According to LDA, GeSb2Se4 in R3m, rhombohedral has a volume of 25.0 Å³/atom.

According to r2SCAN+D3(BJ), mercury monobromide (HgBr) in I4/mmm, tetragonal has a calculated electronic band gap of 2.19 eV.

At the MACE-MPA-0 (machine-learned potential) level, VRe2Sn in Ama2, orthorhombic shows a volume of 16.1 Å³/atom.

At the AM05 level, ScInAlN3 in Imm2, orthorhombic (+2.4% uniaxial strain along [001], other dimensions held) shows a calculated smallest valence-to-conduction band gap at the same k-point of 1.797 eV.